At the r2SCAN+rVV10 level, an inhibitor layer of acetylacetone (enol) (bound by Hacac + OH* → C5H7O2* + H2O) on disordered RuO2 layer on Ru(0001), with 3.8 OH per nm² (a model of ruthenium's native oxide) (surface cell area 1.57 nm²) (remark: this method missed its lab check on layers' densities and losses; one patch of a glass that a learned potential made; sensitive to the site) shows a maximum coverage before sites run out or added molecules gain over 1.2 eV less than the first of 2.5 molecules per nm².
At the HSE06 level, the Zn_Ga–V_O pair in monoclinic InGaZnO4 (space group P2/m, monoclinic) (cation-ordered structure, O site coordinated by 2 Ga + 2 Zn (mean distance 1.99 Å), total magnetic moment 1 μB for q = 0 and 0 μB for q = -1) (remark: one charge is never the lowest (negative U); from an extrapolated curve; such values missed their lab check) shows a reorganization energy in charge state -1, from the optimized geometry of charge state 0 of 0.94 eV and a Huang–Rhys factor in charge state -1, starting from the geometry of charge state 0 of 37.